Calculated properties

Q: What does r2SCAN+rVV10 with HSE06 band edges give for F-43m BAs(111)B on R-3m RbHoS2(0001) (remark: 4f levels left out)?
A: The valence offset (film less substrate) is 0.43 eV and the conduction offset (film less substrate) is -0.97 eV.

Q: What does r2SCAN+rVV10 give for tetragonal ZrO2(001) with a tetragonal VNi3(001) overlayer?
A: The shortest distance across is 1.83 Å and the interface dipole is -0.18 eV.

Q: What does r2SCAN with HSE06 band edges give for Ti3Rh5/AlP(001) (remark: this method failed its lab check)?
A: The electron barrier is 0.70 eV and the hole barrier is 1.56 eV.

Q: What does r2SCAN with HSE06 band edges give for C49-TiSi2/Cd2SeTe(110) (remark: this method failed a lab check: a barrier's change between two contacts on one III–V crystal; this method failed a lab check: a barrier's change between two nitrides or other such compounds on Si or Ge)?
A: The electron barrier is -0.05 eV and the hole barrier is 1.15 eV.

Q: What does HSE give for Ge replacing Al, Ga or In at the interface of In0.5Al0.5As grown on (001) In0.5Ga0.5As (1.44×10¹⁴ atoms/cm²)?
A: The energy relative to the main interface site (in place of In, in the interior of In0.5Ga0.5As) is -0.01 eV, the energy relative to the main interface site (in place of In, in the fourth atomic layer of In0.5Ga0.5As) is 0.00 eV, the energy relative to the main interface site (in place of In, in the second atomic layer of In0.5Ga0.5As) is 0.01 eV and the energy relative to the main interface site (in place of In, in the interior of In0.5Al0.5As) is 0.08 eV.

Q: What does HSE06 + SOC give for the In0.9375Al0.0625As0.3125Sb0.6875/GaAs0.25P0.0625Sb0.6875 heterojunction on a (001) Al0.6875Ga0.3125Sb substrate?
A: The electron barrier from the first layer into the second is 0.021 eV, the hole barrier from the first layer into the second is 0.038 eV, the computed first layer's gap is 0.135 eV and the computed second layer's gap is 0.195 eV.

Q: What does r2SCAN+rVV10 give for P63/mmc Sr(0001) on R-3m YOF(0001)?
A: The shortest distance across is 2.65 Å and the interface dipole is 1.07 eV.

Task: estimate the r2SCAN+rVV10 with HSE06 band edges result for the CuZn(110)–B-type pentoxide-structured Ta2O5(100) interface.
Answer: electron barrier 0.54 eV

Q: What does HSE06 + SOC give for the In0.3125Ga0.6875As0.25P0.75/AlGaAs (Al content 62.5%) heterojunction on a (001) GaAs substrate?
A: The electron barrier from the first layer into the second is 0.193 eV, the hole barrier from the first layer into the second is 0.030 eV, the computed first layer's gap is 1.732 eV and the computed second layer's gap is 1.955 eV.

Task: estimate the r2SCAN+rVV10 result for orthorhombic LiB3O5(100) with a hexagonal Cr2AlC(0001) overlayer.
Answer: shortest distance across 1.97 Å and interface dipole 1.45 eV

Q: What does r2SCAN+rVV10 with HSE06 band edges give for Fd-3m MgCu2(110) on R-3m Sr2NI(0001) (remark: this method failed a lab check: a barrier's change between two metals on one substrate)?
A: The electron barrier is 0.83 eV and the hole barrier is 1.97 eV.

Task: estimate the r2SCAN+rVV10 result for cubic InP(100) with a cubic PaAs(100) overlayer (remark: this method failed a lab check: work of separation).
Answer: work of separation 1.72 J/m²

Task: estimate the r²SCAN result for amorphous La0.5Mg0.5O0.91N0.23 on GaN (remark: a learned potential made the glass).
Answer: insulator density 4.919 g/cm³ and insulator's optical permittivity 4.218

Task: estimate the r2SCAN with HSE06 band edges result for ScPd3 on ZnTe(110) (remark: this method failed its lab check).
Answer: electron barrier 0.95 eV and hole barrier 1.01 eV

Q: What does r2SCAN+rVV10 give for the Co(0001)–orthorhombic perovskite-structured CaTiO3(001) interface (remark: this method failed a lab check: a work of adhesion's change between two substrates)?
A: The work of separation is 1.33 J/m², the work of adhesion (at most twice the metal's surface energy) is 1.33 J/m² and the contact angle is 119 degrees.

Q: What does r²SCAN give for NiSi0.5Ge0.5(10-1)/Si0.5Ge0.5(111) interface with Hf substituted for Ni (1.88×10¹⁴ atoms/cm²) (remark: another sort of site lies lower; a lone dopant may differ; an idealized interface; this method failed its lab check)?
A: The energy relative to the main interface site (in place of Si, in the interior of Si0.5Ge0.5) is 2.88 eV, the energy relative to the main interface site (in place of Ni, in the second atomic layer of NiSi0.5Ge0.5) is 0.00 eV, the energy relative to the main interface site (in place of Si, in the third atomic layer of NiSi0.5Ge0.5) is 0.09 eV, the energy relative to the main interface site (in place of Ni, in the interior of NiSi0.5Ge0.5) is 1.57 eV and the energy relative to the main interface site (in place of Ge, in the interior of NiSi0.5Ge0.5) is 0.69 eV.

Q: What does r2SCAN+rVV10 with HSE06 band edges give for Cm ScAl3N4(010) [wurtzite (11-20)] on I-42m NiSi3P4(101)?
A: The valence offset (film less substrate) is -2.46 eV and the conduction offset (film less substrate) is 1.66 eV.

Task: estimate the r2SCAN+rVV10 result for hexagonal MoN(11-20) with a monoclinic Ta2O5(100) overlayer (remark: this method missed its lab check).
Answer: electronic permittivity of the film along the normal 5.12

Q: What does r2SCAN+rVV10 with HSE06 band edges give for tetragonal AlInP2(112) [zincblende (110)] with a cubic LaBi(100) overlayer (remark: this method failed a lab check: a barrier's change between two metals on one substrate)?
A: The electron barrier is 0.93 eV and the hole barrier is 1.26 eV.

Q: What does HSE06 + SOC give for InAs/In0.8125Al0.1875As0.9375P0.0625 on InAs(110)?
A: The electron barrier from the first layer into the second is 0.194 eV, the hole barrier from the first layer into the second is 0.067 eV, the computed first layer's gap is 0.300 eV and the computed second layer's gap is 0.561 eV.

Task: estimate the r2SCAN+rVV10 with HSE06 band edges result for F-43m BeTe(110) on I-42d ZnSnAs2(110) (remark: not checked against measurements).
Answer: valence offset (film less substrate) -0.52 eV and conduction offset (film less substrate) 1.22 eV

Task: estimate the r2SCAN+rVV10 result for cubic CsPbF3(100) with a 4H SiC(10-10) overlayer.
Answer: work of separation 0.97 J/m², shortest distance across 1.67 Å and interface dipole 1.73 eV

Q: What does a dielectric-dependent hybrid + SOC give for the PbHf0.25Ti0.75O3/LaAl0.25Sc0.75O3 heterojunction on a (001) LaAl0.25Sc0.75O3 substrate (remark: this method failed a lab check: barrier for electrons)?
A: The electron barrier from the first layer into the second is 2.855 eV.

Task: estimate the r2SCAN+rVV10 result for cubic TaN(100) with a rhombohedral Al2O3(01-12) overlayer (remark: this method missed its lab check).
Answer: static permittivity of the film along the normal 9.91